rev-vdW-DF2 gives an ordered monolayer of the phosphonic acid C6H7O3P (R-PO(OH)2 → RPO3* + H2, R = phenyl) on bare Ir(111) (4.49 molecules per nm², 2 per cell) an average number of bonds to the surface of 3 per molecule and an average O–Ir bond length (molecule–surface) of 2.06 Å.

rev-vdW-DF2 predicts that an ordered monolayer of the phosphonic acid C12H11O3P (R-PO(OH)2 → RPO3H* + ½ H2, R = biphenyl-4-yl) on clean tantalum (110) surface (grafting density 4.35 molecules/nm², 2 per simulation cell) has an average number of bonds to the surface of 3 per molecule and an average O–Ta bond length (molecule–surface) of 2.30 Å.